DFT results

crystal; symmetry; case; theory; remark; result
cubic perovskite MoBaO₃; -; +1% strain along [001], no Poisson relaxation; DFT-PBEsol; -; lowest optical phonon at the zone centre (negative if imaginary) 135.0 cm⁻¹
Hg₂Pb₃SSe₄; R3m, no. 160; at the lattice parameters of Cd₃Hg₂SSe₄; DFT-PBEsol; -; lowest optical phonon at the zone centre (negative if imaginary) -40.51 cm⁻¹
Cd2Zn3S4Se; Imm2; -; DFT-PBEsol; -; lowest optical phonon at the zone centre (negative if imaginary) 42.36 cm⁻¹
GaIn₃LuN₅; R3m, no. 160; -; PET-OMat-S (machine-learned potential); -; "lowest optical phonon at the zone centre (negative if imaginary) 44.82 cm⁻¹; mean lattice thermal conductivity at 300 K 33.17 W/(m K); lattice thermal conductivity across the c axis at 300 K 39.77 W/(m K); mean lattice thermal conductivity at 300 K with a single isotope of each element 33.60 W/(m K)"
SrLiNaSiO₄; I-4, no. 82; -; DFT-r2SCAN; -; "lowest optical phonon at the zone centre (negative if imaginary) 156.2 cm⁻¹; mean electronic relative permittivity 2.813; long-wavelength refractive index (mean over directions) 1.677; birefringence (extraordinary less ordinary index) 0.026"
Pb₂PtNi; P-3m1, no. 164; -; SevenNet-0 (machine-learned potential); -; lowest optical phonon at the zone centre (negative if imaginary) 77.64 cm⁻¹
GaInPAs; R3m, no. 160; -4.5% (0001) biaxial strain, out-of-plane dimension fixed; DFT-HSE06; -; lowest optical phonon at the zone centre (negative if imaginary) 40.76 cm⁻¹
AlGa₂In₂As₅; I-4m2, no. 119; (001) biaxial strain, ε = -0.8%; DFT-HSE06; -; lowest optical phonon at the zone centre (negative if imaginary) 50.02 cm⁻¹
Cd5ZnSTe5; P3m1; -; DFT-r2SCAN; -; "lowest optical phonon at the zone centre (negative if imaginary) 19.25 cm⁻¹; mean lattice thermal conductivity at 300 K 3.351 W/(m K); lattice thermal conductivity across the c axis at 300 K 3.662 W/(m K); mean lattice thermal conductivity at 300 K with a single isotope of each element 3.392 W/(m K)"
WZrSSe₃; P3m1, no. 156; -; GFN1-xTB (tight binding); doubtful: it relaxed to a cell whose proportions differ from the given one's by over 8%; lowest optical phonon at the zone centre (negative if imaginary) 19.03 cm⁻¹
ordered In₀.₆Al₀.₄P; I-4m2, no. 119; (001) biaxial strain, ε = +2%; r2SCAN+D4; -; "lowest optical phonon at the zone centre (negative if imaginary) 60.30 cm⁻¹; mean electronic relative permittivity 8.670; long-wavelength refractive index (mean over directions) 2.945"
EuFeGe3; I4mm; -; DFT-r2SCAN; -; lowest optical phonon at the zone centre (negative if imaginary) 83.90 cm⁻¹
CaMgIn; P4/nmm; at 2 GPa; DFT-PBEsol; -; lowest optical phonon at the zone centre (negative if imaginary) 73.68 cm⁻¹
NaGeP; R3m, no. 160; -; DFT (LDA); -; lowest optical phonon at the zone centre (negative if imaginary) 109.9 cm⁻¹
ordered GaP₀.₂₅As₀.₇₅; Amm2, no. 38; -; DFT-r2SCAN; -; "lowest optical phonon at the zone centre (negative if imaginary) 65.38 cm⁻¹; mean lattice thermal conductivity at 300 K 36.51 W/(m K); mean lattice thermal conductivity at 300 K with a single isotope of each element 37.28 W/(m K)"
Ag₂KCsTe₂; P-3m1, no. 164; -; PET-OMAD-S (machine-learned potential); -; lowest optical phonon at the zone centre (negative if imaginary) 36.00 cm⁻¹
CrRbF₆; R-3, no. 148; -3.6% (0001) biaxial strain, out-of-plane dimension fixed; DFT-r2SCAN; -; lowest optical phonon at the zone centre (negative if imaginary) -475.9 cm⁻¹
SnIn₃Sr₂; Cm, no. 8; -; DFT-PBEsol; -; "lowest optical phonon at the zone centre (negative if imaginary) 44.81 cm⁻¹; electron-phonon coupling constant λ 0.546; electrons' mean free path at 300 K 4.593 nm"
Mg₄CsPAs₂; P4/mmm, no. 123; (100) biaxial strain, ε = +2%; DFT-HSE06; -; lowest optical phonon at the zone centre (negative if imaginary) 30.22 cm⁻¹
AuAg₂; I4/mmm, no. 139; at the lattice parameters of Pd₂Au; DFT-HSE06; -; lowest optical phonon at the zone centre (negative if imaginary) 94.97 cm⁻¹
CsAlH4; F-43m; -; DFT-HSE06; -; lowest optical phonon at the zone centre (negative if imaginary) -104.7 cm⁻¹
In₅N₃P₂; R3m, no. 160; -; DFT-PBEsol; -; lowest optical phonon at the zone centre (negative if imaginary) 36.52 cm⁻¹
AlMgCu₆; Fm-3m, no. 225; -; HISS+SOC; -; lowest optical phonon at the zone centre (negative if imaginary) 84.64 cm⁻¹
D023 InPd₃; -; -1% axial strain in the [001] direction; DFT-PBEsol; -; lowest optical phonon at the zone centre (negative if imaginary) 107.3 cm⁻¹